KB3S5 (No. 1)
functional: DD-r2SCANH
bandgap difference (lowest direct − fundamental, DD-r2SCANH): 0.00 eV

GeSiO4 (No. 65)
functional: DD-r2SCANH with spin-orbit coupling
bandgap difference (lowest direct − fundamental, DD-r2SCANH): 0.00 eV

CaZr(AsO4)2 (No. 119)
functional: DD-r2SCANH with spin-orbit coupling
bandgap difference (lowest direct − fundamental, DD-r2SCANH): 0.00 eV

Cs3KRe2N6 (No. 12)
functional: DD-r2SCANH with spin-orbit coupling
bandgap difference (lowest direct − fundamental, DD-r2SCANH): 0.07 eV

Na2ZnSnSe4 (No. 121)
functional: DD-r2SCANH with spin-orbit coupling
bandgap difference (lowest direct − fundamental, DD-r2SCANH): 0.16 eV

Rb2MgGeTe4 (C2)
functional: DD-r2SCANH with spin-orbit coupling
bandgap difference (lowest direct − fundamental, DD-r2SCANH): 0.28 eV

MgPtF6 (No. 148)
functional: DD-r2SCANH with spin-orbit coupling
bandgap difference (lowest direct − fundamental, DD-r2SCANH): 0.02 eV

colquiriite LiCaAlF6
functional: DD-r2SCANH
bandgap difference (lowest direct − fundamental, DD-r2SCANH): 0.05 eV

CdGeAs2 (No. 33)
functional: DD-r2SCANH with spin-orbit coupling
bandgap difference (lowest direct − fundamental, DD-r2SCANH): 0.00 eV

CaTiO3 (No. 161)
functional: DD-r2SCANH
bandgap difference (lowest direct − fundamental, DD-r2SCANH): 0.10 eV

KNaCu6S4 (No. 12)
functional: DD-r2SCANH with spin-orbit coupling
bandgap difference (lowest direct − fundamental, DD-r2SCANH): 0.08 eV

Zn4B6O13 (No. 217)
functional: DD-r2SCANH with spin-orbit coupling
bandgap difference (lowest direct − fundamental, DD-r2SCANH): 0.18 eV

Fe7Ga5Al19 (No. 146)
functional: DD-r2SCANH with spin-orbit coupling
bandgap difference (lowest direct − fundamental, DD-r2SCANH): 0.31 eV

cristobalite-type BAsO4
functional: DD-r2SCANH with spin-orbit coupling
bandgap difference (lowest direct − fundamental, DD-r2SCANH): 0.41 eV

pyrite FeS2
functional: DD-r2SCANH
bandgap difference (lowest direct − fundamental, DD-r2SCANH): 0.06 eV

Be4TeSe3 (No. 215)
functional: DD-r2SCANH with spin-orbit coupling
bandgap difference (lowest direct − fundamental, DD-r2SCANH): 0.00 eV

Be2TeS (No. 122)
functional: DD-r2SCANH with spin-orbit coupling
bandgap difference (lowest direct − fundamental, DD-r2SCANH): 0.00 eV

TbTeF (P213)
functional: DD-r2SCANH
remark: 4f levels left out
bandgap difference (lowest direct − fundamental, DD-r2SCANH): 0.02 eV

GaAlSe3 (No. 9)
functional: DD-r2SCANH with spin-orbit coupling
bandgap difference (lowest direct − fundamental, DD-r2SCANH): 0.00 eV

chalcopyrite MgSiN2 (No. 122)
functional: DD-r2SCANH
bandgap difference (lowest direct − fundamental, DD-r2SCANH): 0.21 eV

zinc blende ZnS
functional: DD-r2SCANH with spin-orbit coupling
bandgap difference (lowest direct − fundamental, DD-r2SCANH): 0.00 eV

LuHO (No. 62)
functional: DD-r2SCANH with spin-orbit coupling
bandgap difference (lowest direct − fundamental, DD-r2SCANH): 0.68 eV

Ba2Zn2BrF7 (No. 11)
functional: DD-r2SCANH with spin-orbit coupling
bandgap difference (lowest direct − fundamental, DD-r2SCANH): 0.04 eV

RuN3Cl2 (No. 12)
functional: DD-r2SCANH with spin-orbit coupling
bandgap difference (lowest direct − fundamental, DD-r2SCANH): 0.14 eV

spinel ZnCo2O4
functional: DD-r2SCANH with spin-orbit coupling
bandgap difference (lowest direct − fundamental, DD-r2SCANH): 0.04 eV

CaNiCo2O6 (No. 12)
functional: DD-r2SCANH
bandgap difference (lowest direct − fundamental, DD-r2SCANH): 0.07 eV

InO (No. 139)
functional: DD-r2SCANH with spin-orbit coupling
bandgap difference (lowest direct − fundamental, DD-r2SCANH): 0.00 eV

TlBiTi2O6 (No. 160)
functional: DD-r2SCANH with spin-orbit coupling
bandgap difference (lowest direct − fundamental, DD-r2SCANH): 0.02 eV

CsRbHfO3 (No. 11)
functional: DD-r2SCANH with spin-orbit coupling
bandgap difference (lowest direct − fundamental, DD-r2SCANH): 0.01 eV

NaI (No. 194)
functional: DD-r2SCANH with spin-orbit coupling
bandgap difference (lowest direct − fundamental, DD-r2SCANH): 0.00 eV

CdSc2O4 (No. 62)
functional: DD-r2SCANH with spin-orbit coupling
bandgap difference (lowest direct − fundamental, DD-r2SCANH): 0.00 eV

BaSn2F6·H2O (No. 2)
functional: DD-r2SCANH with spin-orbit coupling
bandgap difference (lowest direct − fundamental, DD-r2SCANH): 0.00 eV